Q: What does DFT (PBE) give for a neutral N vacancy in nitratine (NaNO3) (space group R-3c) (30-atom cell)?
A: The total magnetization of the cell is 1 μB and the maximum local spin moment is 0.272 μB.

Q: What does SCAN give for a neutral native N interstitial in beta-Si3N4 (28-atom simulation cell)?
A: The total magnetization of the cell is 1 μB and the maximum local spin moment is 0.517 μB.

Task: estimate the DFT-LDA result for a neutral Bi vacancy defect (site 2 of 3) in ScGeBi3Te7 (space group P3m1, no. 156) (36-atom simulation cell) (remark: doubtful: the moment doesn't fit the electron count, so bands are partly filled on this k-mesh).
Answer: total magnetization of the cell 0.763 μB and maximum local spin moment 0.154 μB

Q: What does r2SCAN meta-GGA give for Ga substituting for Sn in beta-Sn3N4 (space group P63/m) (1 in 12) (remark: doubtful)?
A: The total magnetization of the cell is 0.004 μB and the maximum local spin moment is 0.002 μB.